Computed values

Within r²SCAN, TaGa3 in I4/mmm is found to have a bare conduction-electron plasma energy Ep of 2.49 eV, a lowest plasmon energy ħω_pl of 16.03 eV, an αs (opaque sample) of 48 %, a VLT (10 nm film) of 16 %, a hyperbolic bandwidth of 0.00 eV and an average imaginary part of the interband relative permittivity (800–2500 nm) of 11.